First-principles data

Within DFT (PBEsol), Ru diffusion along a Σ9 symmetric tilt grain boundary in bcc Mo with (114) boundary plane and [1-10] tilt axis (remark: the same calculation in r2SCAN missed its lab check) is found to have a Q along [1-10] (formation + migration) of 2.17 eV, a Q along [22-1] (formation + migration) of 3.03 eV, an activation energy difference relative to bulk diffusion, along the easiest direction of -1.59 eV and a difference between grain-boundary and bulk activation energies plus segregation energy (lowest-barrier direction) of -2.70 eV.

Within DFT (r2SCAN), Nb (space group Im-3m) (in shear on (112) along [11-1], other stresses relaxed) (remark: the structure may change to another form before the highest stress) is found to have a normal strain ε_n across the shear plane at γ = 4.4% of 1.7 %, a normal strain ε_n across the shear plane at γ = 5.2% of 2.0 %, a normal strain ε_n across the shear plane at γ = 6.1% of 2.2 %, a normal strain ε_n across the shear plane at γ = 7% of 2.9 %, a normal strain ε_n across the shear plane at γ = 7.9% of 3.1 % and a normal strain ε_n across the shear plane at γ = 8.3% of 3.2 %.

Within PBE0-D3(BJ)//ωB97X-D3(BJ), the reactant complex for gas-phase abstraction from W(CH3)6 by OH to give W(CH2)(CH3)5 and H2O (doublet) (remark: not checked against measurements) is found to have a ΔH(298 K) relative to separated reactants of -7.5 kJ mol⁻¹.

Within r2SCAN-D4/SMD//B3LYP-D4, aqueous-phase scission of the hafnium–oxygen bond in HfF3-OHf(OH)3 (a molecular model for HfO2) by the F⁻ ion (3 further explicit waters, etchant at 1 mol/L, a path on which the metal first binds the new group) (remark: this method missed its lab check; includes the metal's uptake of water; the metal may hold too few waters; forms with a further bridge, which can be much lower, were left out) is found to have a ΔG of the reactant complex vs. separated reactants (25 °C) of -98.1 kJ mol⁻¹, a G_rel of the 1st TS (forming Hf–F bond, 25 °C, zero at separated reactants) of -74.5 kJ mol⁻¹, a Gibbs free energy change from the separated reactants to the bond-intact intermediate bearing a new non-water ligand on the metal center at 25 °C of -160.1 kJ mol⁻¹, a Gibbs free energy of TS2 (Hf–O bond cleavage) relative to the separated reactants at 25 °C of -92.7 kJ mol⁻¹ and a relative free energy of the product complex (PC) at 25 °C, with the sum of the isolated reactants set to zero of -121.3 kJ mol⁻¹.

the gas-phase dissociation Ti(NMe2)3(O2CH)⁺ → Ti(NMe2)3⁺ + O2CH was studied in ωB97M-V//ωB97X-D3(BJ) (remark: not checked against measurements), where its dissociation energy at 0 K equals 3.78 eV.

a freestanding corundum-type Al2O3 (α phase, R-3c) nanosheet with (01-12) faces and a thickness of 8 cation layers (indexed on a 4.8 × 4.8 × 13.0 Å cell, 2×2 cell, bare, doped with 2 Mg for Al and 1 O vacancy per 97 Å² cell, dopants in the middle layers) was studied in LDA on r2SCAN+rVV10 geometries (remark: not checked against measurements), where its solution energy (taking up rock-salt MgO and giving off corundum) equals 1.574 eV per Mg and its abs. change in face-to-face E_vac offset (doped vs. undoped) equals 0.26 eV.

Within harmonic transition-state theory on RPBE//rev-vdW-DF2, the reaction Ir(C2H4)2(acac)* → Ir(C2H4)2* + acac* on Ir(211) precovered with 2.2 Si per nm² (1.82 nm² cell, acac: acetylacetonate) (remark: may be too fast, as any rise to the separated fragments isn't counted) is found to have a log10 of the reaction probability per gas-surface collision at 300 °C of -1.5.

K in an interstitial position (K_i) in luzonite Ga0.75Al0.25As (an ordered alloy) was studied in DFT (r2SCAN) (remark: this charge state isn't settled), where its minimum K–As interatomic distance in charge state -1 equals 2.82 angstrom.